Formula	Theory	Remark	Result
tetragonal MgF2(101)/monoclinic Te2O5(001) stack	r2SCAN+rVV10	-	ideal work of separation 0.98 J m-2; shortest interatomic distance across the interface 2.01 Å; dipole-induced potential shift at the interface -0.01 eV
hexagonal CuAlO2(11-20)/orthorhombic ScAlN2(100) [wurtzite (11-20)] stack	r2SCAN+rVV10	-	ideal work of separation 2.44 J m-2; shortest interatomic distance across the interface 1.85 Å; dipole-induced potential shift at the interface 1.72 eV
cubic ZrIr3(110)/monoclinic Cu2GeSe3(010) stack	r2SCAN+rVV10	this method failed a lab check: work of separation	ideal work of separation 3.08 J m-2
trigonal Ge2Sb2Te5(0001)/t-HfO2(101) stack	r2SCAN+rVV10	-	ideal work of separation 0.33 J m-2; shortest interatomic distance across the interface 3.23 Å; dipole-induced potential shift at the interface -0.14 eV